Formula & Symmetry & Functional & Result \\
\hline
Fe$_8$O$_{15}$H$_6$ & Pm & r²SCAN+U+rVV10 & G 65 GPa; Young's modulus (Y) 168 GPa \\
O$_{4}$OsV & I4$_{1}$md, No. 109 & r²SCAN+U & mass per unit volume 8.16 g/cc; formation energy ΔE$_{cp}$ relative to the most competing phases -20 meV atom⁻¹ \\
WTiN$_2$ & Imm2 & r2SCAN & magnetic moment 0.00 μ_B/atom \\
Co$_5$Y$_2$LuCa$_2$C$_5$ & P4$_2$/mmc & r2SCAN & magnetic moment 0.00 μ_B/atom \\